DFT results

Q: What does DFT-HSE06 give for the (101) surface of Zr$_{2}$Ta$_{2}$Rh in I4/mmm, #139 (film thickness 9.7 Å) (remark: doubtful: it includes the strain energy of another functional's geometry)?
A: The surface energy σ is 2.27 J m⁻².

Task: estimate the DFT-PBEsol result for the (11-20) surface of Au2Sn3 in R-3c (10.9 Å film).
Answer: work function Φ 4.27 eV

Task: estimate the DFT-r2SCAN result for a neutral C$_{\mathrm{i}}$ center in Mg$_{4}$Bi$_{3}$ in I$\bar{4}$3d, #220 (28-atom simulation cell).
Answer: maximum host-atom displacement 1.223 angstrom

Q: What does r2SCAN+rVV10 give for a neutral Co$_{\mathrm{i}}$ center in CaRuCoSi$_{2}$ in I$\bar{4}$m2, #119 (25-atom supercell, referenced to the pure elements)?
A: The defect formation enthalpy ΔH$_{f}$ is 2.03 eV.

Task: estimate the HISS result for a neutral Ga$_{\mathrm{Ba}}$ center in Ba$_{2}$Pt$_{4}$Ga$_{3}$Sb in C222, #21 (30-atom simulation cell).
Answer: DOS near E$_{F}$ (about ±0.4 eV) 0.324 states/eV per atom

Q: What does Stillinger-Weber (force field) give for CdHg$_{4}$S$_{2}$Se$_{3}$ in Cm, #8?
A: The cell volume per atom is 26.8 Å³/atom.

Task: estimate the DFT-r2SCAN result for a neutral Cu vacancy (site 1 of 3) in Ba2Cu4SnSb3 in P-4m2 (30-atom cell).
Answer: mean outward relaxation of the nearest neighbours around the defect 0.061 angstrom and maximum host-atom displacement 0.095 angstrom

Task: estimate the TM result for Sc$_{2}$Ag$_{2}$Ti$_{2}$Se$_{7}$S in Cm, #8 (remark: doubtful: it includes the strain energy of another functional's geometry).
Answer: E$_{mix}$ (ref. ScAgTiS$_{4}$ and ScAgTiSe$_{4}$, both Imma) 2.588 meV/atom

Task: estimate the optB86b-vdW result for La$_{3}$Ru in Pnma, #62.
Answer: DOS near E$_{F}$ (about ±0.4 eV) 1.166 states/eV per atom

Task: estimate the r2SCAN+rVV10 result for the (10$\bar{1}$0) surface of Zr$_{3}$FeAl$_{3}$Si$_{2}$ in P$\bar{6}$2m, #189 (film thickness 17.1 Å).
Answer: DOS near E$_{F}$ (about ±0.2 eV) 0.478 states/eV per atom

Task: estimate the vdW-DF2 result for Ir$_{4}$As$_{4}$TeSe$_{3}$ in R3, #146.
Answer: E$_{mix}$ (ref. IrAsTe and IrAsSe, both P213) 15.66 meV/atom

Task: estimate the DFT-HSE06 result for a C$_{\mathrm{N}}$ center (site 3 of 4) in B$_{7}$N$_{4}$P$_{3}$ in Imm2, #44 (x_C = 25%).
Answer: calculated HOMO-LUMO gap 0.000 eV

Q: What does PET-OMAD-S (machine-learned potential) give for Li2AgPSe4 in I-42m?
A: The formation energy per atom is -0.52 eV atom⁻¹.

Task: estimate the TM result for NbMo5Pt2 in P-4m2.
Answer: DOS near E$_{F}$ (about ±0.4 eV) 1.062 states/eV per atom

Q: What does AM05 give for a neutral Pt$_{\mathrm{Si}}$ center (next to 2 Pt and 1 Si) in La$_{3}$Pt$_{2}$Si$_{4}$ in C2/m, #12 (27-atom simulation cell)?
A: The DOS near E$_{F}$ (about ±0.4 eV) is 0.614 states/eV per atom.

Q: What does DFT-PBEsol give for the (010) surface of Ga5NPAs3 in Cm (3.8 Å film)?
A: The calculated lowest direct band-gap energy E$_{dir}$ is 2.031 eV.

Q: What does DFT-PBEsol give for the (100) surface of LaCu$_{2}$P$_{2}$ in I4/mmm, #139 (film thickness 11.6 Å)?
A: The DOS near E$_{F}$ (about ±0.2 eV) is 0.330 states/eV per atom.

Q: What does HSE12s give for the (11-20) surface of CaYPd4Al2 in P-6m2 (6.5 Å film)?
A: The calculated E$_{gap}$ is 0.00 eV.

Task: estimate the DFT-r2SCAN result for an Au$_{\mathrm{Ru}}$ center (next to 6 Ru and 8 Ti) in ScTi$_{2}$Ru$_{3}$ in P4/mmm, #123 (site fraction 1/12).
Answer: lattice parameter along the a axis 3.119 angstrom, c-axis length 9.416 angstrom, ⟨d$_{NN}$⟩ (dopant site, 14-fold coordination) 2.892 angstrom and per-atom volume change ΔV/V$_{0}$ 1.614 %

Task: estimate the TM result for Y$_{9}$Sn$_{3}$PTe$_{5}$ in C2, #5 (two widely spaced dopants).
Answer: DOS near E$_{F}$ (about ±0.4 eV) 0.282 states/eV per atom

Q: What does DFT-r2SCAN give for a neutral Cu$_{\mathrm{Ir}}$ center in NbIrCu$_{4}$ in F$\bar{4}$3m, #216 (24-atom supercell, referenced to the pure elements)?
A: The defect formation enthalpy ΔH$_{f}$ is 1.57 eV.

Task: estimate the PBEsol+U+SOC result for Sc substituting for Np in a sheet of NpSeO5 (1 in 4).
Answer: ionisation energy 7.49 eV

Task: estimate the AM05 result for NbVP in P31m.
Answer: DOS near E$_{F}$ (about ±0.4 eV) 0.633 states/eV per atom

Q: What does SevenNet-l3i5+D3(BJ) (machine-learned potential) give for a free-standing 2D crystal of InSbSeTe$_{2}$ in R$\bar{3}$m, #166 (layer number N = 1)?
A: The formation energy per atom is -0.19 eV atom⁻¹.

Task: estimate the DFT (LDA) result for the (100) surface of Pt$_{2}$CuAl in I4/mmm, #139 (film thickness 8.0 Å).
Answer: work function Φ 5.24 eV

Task: estimate the DFT-HSE06 result for a neutral Ag$_{\mathrm{Bi}}$ center in Cs$_{4}$Ag$_{2}$PBi in Amm2, #38 (32-atom simulation cell).
Answer: calculated maximum bandgap in the neighbourhood of the Fermi energy 0.683 eV and calculated HOMO-LUMO gap 0.683 eV

Q: What does DFT-r2SCAN give for CaHf$_{2}$Ni$_{9}$ in R$\bar{3}$m, #166?
A: The DOS near E$_{F}$ (about ±0.4 eV) is 0.870 states/eV per atom, the spin polarization around the Fermi energy is -26.17 % and the maximum spin magnetic moment on a single atom is 0.309 Bohr magnetons.

Task: estimate the SCAN+rVV10 result for the (111) surface of Ti2Rh6B in Fm-3m (18.0 Å film) (remark: doubtful: it includes the strain energy of another functional's geometry).
Answer: surface energy σ 2.74 J m⁻²

Q: What does DFT-r2SCAN give for the (110) surface of La$_{2}$OSe$_{2}$ in Cmc2$_{1}$, #36 (film thickness 16.1 Å)?
A: The electron affinity (EA) is 3.29 eV.

Q: What does DFT-PBEsol give for the (10-11) surface of HfTi6Sn4 in R-3m (9.5 Å film)?
A: The surface energy σ is 1.78 J m⁻².

Task: estimate the DFT-HSE06 result for a (10$\bar{1}$0)-oriented slab of WTi$_{2}$O$_{6}$ (around 13 Å in thickness, indices relative to the ordered structure's axes, outermost Ti exchanged for Nb).
Answer: work function Φ 3.12 eV

Task: estimate the DFT-PBEsol result for a neutral V$_{\mathrm{Rh}}$ center in Li$_{2}$CuRhO$_{4}$ in P2/m, #10 (32-atom supercell, referenced to the pure elements) (remark: doubtful: the cell isn't fully relaxed).
Answer: defect formation enthalpy ΔH$_{f}$ 2.90 eV